Calculations on Sr2AgZn3Sn4 (space group No. 115) with r2SCAN yield an A^U of 0.62. With r2SCAN, we obtain for LaPd2SnSb (space group P4/nmm) an A^U of 0.27. With r2SCAN, we obtain for Ti2NbFe (space group No. 123) an A^U of 0.71. Calculations on La2AgGa7 (space group No. 99) with r2SCAN yield an A^U of 0.55.